Task: estimate the PBEsol result for F randomly substituted for N in Ta2N (P-3m1) (12.1 defects per 100 lattice sites, i.e. 36% of the N sublattice) (remark: the lattice partly rebuilt itself on relaxing; a cell changed shape, which a film might not allow).
Answer: density of states at the Fermi level 0.49 states/(eV atom)

Q: What does LDA give for HfO2:In (Pca2₁, 6.25% cation-site substitution, 1.56% of O sites vacant for charge balance) (in-plane lattice fixed to the polar phase's (111) plane at 0% biaxial strain, most stable orientation of this phase, one Hf30In2O63 special quasirandom structure) (remark: not checked against measurements)?
A: The calculated E_gap (counting any defect levels) is 3.5 eV.

Q: What does LDA give for layered hexagonal (held flat) GaN with Li on 4.17% of the cation sites and Ti on 8.33% of the cation sites (stress-free, one quasi-random Ga42Ti4Li2N48 cell) (remark: not checked against measurements)?
A: The ΔE vs. wurtzite (B4) is 364.3 meV per formula unit.

Task: estimate the harmonic transition-state theory on r²SCAN+rVV10//rev-vdW-DF2 result for the reaction cyclo[C(C(CH)(CH3))CHCHC(CH3)(O)CHCH]* → cyclo[C(C(CH)(CH3))CCHC(CH3)(O)CHCH]* + H* on Ru(10-11) (remark: the same calculation in rev-vdW-DF2 missed its lab check on barriers).
Answer: log10 k_fwd (s⁻¹) at 200 °C 10.0, log10 k_fwd (s⁻¹) at 300 °C 10.5, log10 k_fwd (s⁻¹) at 400 °C 10.9 and log10 of the backward rate constant in site⁻¹ s⁻¹ at 300 °C and unit coverages 5.9

Task: estimate the r2SCAN result for an O atom (bonded to 2 In and 2 Zn; 3.13 Å from the defect) at an O vacancy holding one H (charge +1; as H on metal; the missing O was bonded to 3 In; nearest metals In at 1.7 Å, In at 2.0 Å, In at 3.3 Å, Zn at 3.5 Å and In at 3.6 Å) in amorphous indium zinc oxide with an atomic In:Zn ratio of 2:1 (remark: not checked against measurements; a learned potential made the glass; includes a lasting rearrangement of the glass; without the cell's charged background, about 0.2 eV higher per unit of positive charge; with the core hole its sign may differ).
Answer: initial-state oxygen 1s core-electron binding energy minus its mean value in the film without defects 0.20 eV and initial-state chemical shift of the O 1s XPS binding energy from the same atom's defect-free value -0.09 eV

Q: What does LAK on r²SCAN geometries give for an H atom (of a hydroxyl; nearest O at 0.983 and 1.90 Å; its O has Ga at 2.03 Å (which has 5 O), Ga at 2.06 Å (5 O), In at 2.49 Å (5 O)) at interstitial H (charge -1; as a hydroxyl; nearest metals Ga at 2.4 Å, Ga at 2.5 Å, Ga at 2.6 Å, Ga at 3.0 Å and In at 3.1 Å) in amorphous phase of In-Ga-Zn-O with 1:4:1 cation stoichiometry (remark: such values missed their lab check, which had only other elements; a learned potential made the glass; metals trap two of the electrons, and in HSE06 such forms are almost never as stable as charge +1)?
A: The ²H QCC (C_Q) is 0.236 MHz and the ηQ is 0.06.

Q: What does HSE06 give for the Hf_Al-H_i associate in α-Al2O3 (ground-state structure at each charge state q) (remark: the supercell may bias an open shell's anisotropy; not checked against measurements)?
A: The dE_f/dε_∥ ((001) biaxial strain, tension positive, charge state -1, EF = E_VBM) is -588 meV/%, the strain sensitivity of the defect formation energy under [100] uniaxial tensile stress, signed minimum over orientations (q = -1, Fermi level at VBM) is -227 meV/% and the max. dE_f/dε over orientations (uniaxial stress ∥ [100], tensile ε > 0, q = -1, EF = E_VBM) is -195 meV/%.

Task: estimate the HSE06 result for O interstitial near the o-HfO2(100)/a-SiO2 interface (1.2 Å into the amorphous SiO2 from interface 1, bonded to 2 O at charge +2, bonded to 1 Hf + 1 Si at charge -2, Fermi level at the VBM of orthorhombic HfO2, against O2 molecules) (remark: one site in one model; not converged with the cell's size; not checked against measurements).
Answer: defect formation energy in charge state -2 5.93 eV

Q: What does ωB97X-D3(BJ) give for the Ta(CH3)3Cl2 + HCOOH → Ta(HCOO)(CH3)2Cl2 + CH4 TS (protolysis, gas phase) (on the singlet potential energy surface)?
A: The imag. freq. (abs. value) is 730 cm-1 and the Hirshfeld partial charge summed over the first reactant's atoms is -0.07 e.

Q: What does r2SCAN give for the Sn_Si-F_i associate in quartz (SiO2) (P3_221) (ground-state structure at each charge state q) (remark: the supercell may bias an open shell's anisotropy; not checked against measurements)?
A: The slope of the defect formation energy versus biaxial strain in the (001) plane (tensile positive) for charge state 0 is -162 meV/%, the strain sensitivity of the defect formation energy under [100] uniaxial tensile stress, signed minimum over orientations (q = 0) is -90 meV/% and the rate of change of the formation energy with uniaxial-stress tensile strain along [100], q = 0, highest value over orientations is -45 meV/%.

Task: estimate the PBE0-D3(BJ)/SMD//B3LYP-D4 result for the aqueous cleavage of the Si-N bond of Si(NH2)F2-N(SiH3)2 (a cluster model of silicon nitride) by the HO2⁻ anion with its O-O bond intact (plus 3 explicit H2O, etchant conc. 1 M, proceeding associatively) (remark: this method missed its lab check).
Answer: relative Gibbs energy of the pre-reactive complex (25 °C, separated reactants as zero) 23.7 kJ mol⁻¹, Gibbs free energy of the first intermediate (adduct) relative to the separated reactants at 25 °C -26.2 kJ mol⁻¹, ΔG(TS2, 2 H transfers) vs. separated reactants at 25 °C -3.6 kJ mol⁻¹, relative Gibbs energy of the adduct INT2 (25 °C, separated reactants as zero) -7.8 kJ mol⁻¹, Gibbs free energy change for forming the third intermediate (adduct) from the isolated reactants at 25 °C 4.5 kJ mol⁻¹ and ΔG of adduct intermediate IM4 with respect to the separate reactants at 25 °C -49.4 kJ mol⁻¹

Task: estimate the r²SCAN+rVV10 result for the reaction O-H* + O-GaMe2* → (O)2GaMe* + CH4 (later ligand exchange; following O-H* + GaMe3 → O-GaMe2* + CH4; the grafted Ga is bonded to one O and one OH of the surface) on (-111) surface of monoclinic HfO2, hydroxylated with 2.3 terminal and 2.3 bridging OH per nm² (periodic cell with a 1.31 nm² cross section) (remark: charges from the smooth valence density).
Answer: transition-state Bader charge of the reacting oxygen atom -1.25 e, transition-state Bader charge of the reacting hydrogen atom 0.42 e, transition-state Bader charge of the reacting gallium atom 1.59 e and transition-state Bader charge of the reacting carbon atom -0.40 e